Computed values

| Compound | Symmetry | Case | Theory | Remark | Result |
|---|---|---|---|---|---|
| rhombohedral N2Sc2Zr | R-3m | (11-20) facet, 8.0 Å thick film | r2SCAN+SOC | - | density of states within about 0.2 eV of the Fermi level 0.699 states/eV per atom |
| orthorhombic Al4Ca2CuPd | Amm2 | (010) facet, 4.2 Å thick film | DFT (PBEsol) | doubtful | density of states within about 0.2 eV of the Fermi level 0.625 states/eV per atom |
| NiAgCu2Al6 | Cm | (010) surface, 6.2 Å film | optPBE-vdW | doubtful | density of states within about 0.2 eV of the Fermi level 0.333 states/eV per atom |
| WPd12 | Im-3 | (001) surface, 3.7 Å film | HSEsol | - | density of states within about 0.2 eV of the Fermi level 0.381 states/eV per atom |
| MoP | - | (110)-oriented film, ~8 Å thick | DFT-LDA | - | density of states within about 0.2 eV of the Fermi level 0.819 states/eV per atom |
| hexagonal Pd2Sn | P-62m | (10-10) facet, 12.8 Å thick film | BEEF-vdW | - | density of states within about 0.2 eV of the Fermi level 0.315 states/eV per atom |
| orthorhombic CaCuO2 | Cmmm | (110) facet, 8.1 Å thick film | r2SCAN+D3(BJ)-ATM | - | density of states within about 0.2 eV of the Fermi level 0.879 states/eV per atom |
| monoclinic CuPdSr3 | P21/m | (100) facet, 14.1 Å thick film | r2SCAN+rVV10 | - | density of states within about 0.2 eV of the Fermi level 0.487 states/eV per atom |
| cubic CoFeSnTi | F-43m | - | DFT (r2SCAN) | doubtful | density of states within about 0.2 eV of the Fermi level 0.931 states/eV per atom; mean Fermi velocity 2.039 10⁵ m/s; spin polarisation near the Fermi level -40.87 %; largest spin moment on one atom 1.806 μB |
| V2Pt3 | I4/mmm | (110) surface, 5.7 Å film | r2SCAN+SOC | - | density of states within about 0.2 eV of the Fermi level 1.117 states/eV per atom |
| face-centered cubic Ni | - | (111) facet, 8.0 Å thick film | DFT (r2SCAN) | - | density of states within about 0.2 eV of the Fermi level 1.215 states/eV per atom; spin polarisation near the Fermi level -76.04 %; largest spin moment on one atom 0.787 μB |
| Hf5TaFe4 | P4/mmm | (110) surface, 4.4 Å film | hybrid DFT (HSE06) | - | density of states within about 0.2 eV of the Fermi level 0.670 states/eV per atom |